Computed values

## polar o-phase (Pca21) HfO₂ (011) film with 8 layers of metal ions and vacuum on both sides, polar axis: c, cell: 1x2 (74 Å²), adsorbates: OH⁻ (positive face) and H⁺ (negative face), pairs per cell: 3
one-shot HSE06 on r2SCAN+rVV10 orbitals and geometries results
remark: not checked against measurements; it may have no barrier to the lower form; sensitive to the arrangement of H; only metastable; the k-mesh can miss a band edge
EA (bulk band edge, positive polar face): 2.65 eV
electron affinity (EA) based on the bulk conduction band edge, on the face with negative polarisation charge: 0.42 eV

## M-phase (P21/c) ZrO₂ (111) film with 4 layers of metal ions and vacuum on both sides, clean surface
r2SCAN+rVV10 results
remark: not checked against measurements; the k-mesh can miss a band edge
electron affinity measured from the bulk EC to the mean of the two surface vacuum levels: 3.08 eV

## vacuum-separated Hf₀.₅Zr₀.₅O₂ (001) slab containing 8 cation planes and constructed from the nonpolar orthorhombic structure (space group Pbcn), pristine surface, alternating planes of hafnium and zirconium, indexed using lattice parameters 5.0, 5.7 and 5.2 Å
one-shot HSE06 on r2SCAN+rVV10 orbitals and geometries results
remark: not checked against measurements; the k-mesh can miss a band edge
electron affinity measured from the bulk EC to the mean of the two surface vacuum levels: 1.93 eV

## freestanding anatase (I41/amd) TiO₂ (100) slab with 8 cation layers, bare slab, in-plane cell relaxed, areas from the unrelaxed cell
one-shot HSE06 on r2SCAN+rVV10 orbitals and geometries results
remark: not checked against measurements; one-shot gaps come out too wide in this compound; the k-mesh can miss a band edge
electron affinity measured from the bulk EC to the mean of the two surface vacuum levels: 4.01 eV